PET-MAD-S 1.6 (machine-learned potential) predicts that RhPtZnGa (Pmmm) has an isotropic shear modulus μ (Hill approximation) of 63.96 GPa, a Young's modulus E in the Hill approximation of 171.3 GPa, a ν$_H$ of 0.339, a v$_L$ (polycrystal) of 4.500 km/s, a transverse wave speed c$_T$ in a polycrystalline solid of 2.223 km/s and a Debye temperature derived from elastic moduli of 309.1 K.
WC predicts that hexagonal NbCu$_2$ (P6/mmm, hexagonal) has an average DOS within approximately ±0.2 eV of the Fermi level of 0.312 states/eV per atom and a Fermi velocity averaged over the Fermi surface of 5.175 10⁵ m/s.
DFT (r2SCAN) gives BeNaAgSiSe4 (I-4) a reciprocal of the direction-averaged inverse hole effective mass of 1.257 mₑ and a maximum zone-centre vibrational frequency of the computational cell of 487.9 cm-1.
DFT-PBEsol gives orthorhombic NbMoAl (Imma, orthorhombic) a mean atomic volume of 16 Å3/atom.
DFT-PBEsol predicts that tetragonal Ga$_2$AlPAs$_2$ (I$\bar{4}$m2, tetragonal) (at p = 0.5 GPa) has a lowest q = 0 optical phonon frequency ν$_{opt}$ (minus sign if imaginary) of 76.44 cm-1, a direction-averaged lattice contribution to the thermal conductivity at 300 K of 36.17 W/(m K), a κ$_L$ perpendicular to c at 300 K of 39.90 W/(m K) and an isotopically pure lattice thermal conductivity κ$_{pure}$ at 300 K, averaged over x, y and z of 36.98 W/(m K).
DFT-PBEsol gives tetragonal HfTiAuCu (P4mm, tetragonal) a second-order elastic constant C$_{13}$ of 122.5 GPa, a second-order elastic constant C$_{33}$ of 225.4 GPa, a second-order elastic constant C$_{44}$ of 90.10 GPa, a polarization-averaged intraband plasma energy of 4.360 eV, a ħω_p,ab of 4.624 eV and a Drude plasma energy ħω_p along the c axis of 3.778 eV.
DFT (r2SCAN) predicts that tetragonal Sr$_4$PBiO (I4mm, tetragonal) has a calculated band gap of 1.5 eV.
PET-OMAD-S (machine-learned potential) predicts that rock-salt MgSe (+3.6% shear, axes [110] and [001]) (remark: without LO-TO splitting) has a top zone-centre optical mode of 189 cm-1.